Computed values

When GaScSb2SeTe5 (space group Pm, monoclinic) is calculated with PBE, the mean distance from Sb to its 6 nearest neighbours is 3.065 Å and the mean distance from Sc to its 6 nearest neighbours is 2.951 Å. When Ge2BiSbS5 (space group Cm) is calculated with r²SCAN, the mean distance from Sb to its 6 nearest neighbours is 2.776 Å and the mean distance from Bi to its 6 nearest neighbours is 2.840 Å. We ran PBE+D3(BJ) on SbBr3 (space group C2/m) and found that its mean distance from Sb to its 6 nearest neighbours is 2.826 Å.